Calculated properties

| Formula | Symmetry | System | experiment | Theory | Remark | E_f [eV atom⁻¹] |
|---|---|---|---|---|---|---|
| monoclinic SnGe₄C | C2 | - | - | GGA-PBEsol | - | 0.45 |
| θ-Al₂Cu | I4/mcm | - | formation enthalpy = -9.75 kcal/mol, or -0.141 eV/atom (298 K) | SCAN | doubtful: it includes the strain energy of another functional's geometry | -0.26 |
| monoclinic zirconium niobium tungsten nitride (ZrNb₂WN₄) | Cm | - | - | MACE-MPA-0 (machine-learned potential) | - | -0.88 |
| orthorhombic yttrium iron germanide (Y₂Fe₃Ge₅) | Ibam | - | - | GGA-PBE | - | -0.48 |
| Pb6S3Se2Te | P4/mmm | - | - | PET-MAD-S 1.6 (machine-learned potential) | - | -0.63 |
| trigonal Ga₄Al₂P₃As₃ | P3m1 | - | - | DFT-LDA | doubtful: it includes the strain energy of another functional's geometry | -0.40 |
| RuIrGeSi | P4mm | - | - | GGA-PBEsol | - | -0.37 |
| trigonal thallium iron oxide (Tl₁₄Fe₂O₉) | P3 | - | - | PBE+U | - | -0.83 |
| monoclinic Ga₄Al₄As₇Sb | Pm | - | - | PET-MAD-S 1.6 (machine-learned potential) | - | -0.49 |
| orthorhombic TaSbO₅ | Cmcm | - | - | GGA-PBE | doubtful: it includes the strain energy of another functional's geometry | -1.73 |
| Sb₂Te₃ | - | two-dimensional (2D) nanosheet | - | r²SCAN | - | -0.11 |
| hexagonal Co-Cu compound CoCu | P-6m2 | - | - | LAK | doubtful: it includes the strain energy of another functional's geometry | 0.14 |